{"compound": "K2TlFe3O6", "space_group": "C2/m", "method": "DFT-r2SCAN", "net moment [μB per atom]": 0.00}
{"compound": "ZnTbCsSe3", "space_group": "Cmcm", "method": "r²SCAN+rVV10", "remark": "4f levels left out", "theoretical least direct gap [eV]": 2.55}
{"compound": "V3Fe5O12", "space_group": "P21", "method": "r²SCAN+U", "volume [Å³ per atom]": 10.7}
{"compound": "SrK2O4", "space_group": "P-4m2", "method": "the learned potential PET-MAD, at its own relaxed structure and not DFT's", "volume by a learned potential [Å³ per atom]": 16.00, "formation energy by a learned potential [eV per atom]": -1.467, "energy above rivals by a learned potential [meV per atom]": 187}